DFT results

## ZrO2: monoclinic ZrO2 with 2 Al and 1 Cl added, and 2 Zr removed, in charge state −1, structure 8a3fea
PBEsol results
energy referenced to the starting point: -0.64 eV

## HfO2: monoclinic HfO2 with 2 C and 1 N added, and 1 O removed, in charge state +1, structure a8f632
PBEsol results
energy referenced to the starting point: -0.54 eV

## Si: silicon with 1 B and 2 P added, and 2 Si removed, in charge state +1, structure 822b4d
PBEsol results
energy referenced to the starting point: -0.40 eV

## In2O3: In2O3 with 4 O added, in charge state −2, structure fde5b9
PBEsol results
energy referenced to the starting point: 2.14 eV

## MoS2: monolayer MoS2 with 2 O and 1 H added, and 1 Mo removed, structure c5f1a5
PBEsol results
energy referenced to the starting point: -1.51 eV

## SiO2: α-quartz with 1 F, 1 N and 3 H added, in charge state −1, structure 539f37
r²SCAN results
energy referenced to the starting point: -1.19 eV

## Ru: the Ru(0001) surface with 4 Cl added, structure 1875dd
r²SCAN results
energy referenced to the starting point: -2.97 eV

## Al2O3: α-Al2O3 with 1 C and 1 N added, and 1 Al and 2 O removed, structure b4bc18
PBEsol results
energy referenced to the starting point: -0.44 eV

## GaN: GaN with 1 C added and 2 N removed, in charge state −1, structure c7589c
PBEsol results
energy referenced to the starting point: -4.31 eV

## SiC: 4H-SiC with 1 B, 2 C and 1 N added, and 1 Si removed, in charge state +1, structure 82ad40
PBEsol results
energy referenced to the starting point: -3.33 eV